Calculated properties

When the etch step (*Si)(*SiF)2SiF + H(g) → (*SiF)2SiHF + *Si• (H• breaking the Si-Si back bond) on Si(110), with one F on each top Si atom (1.25 nm² cell) is calculated with r²SCAN+rVV10, the shift in the cell's outward dipole moment in the adsorbed-product state, referenced to the surface before the step is 0.13 e Å.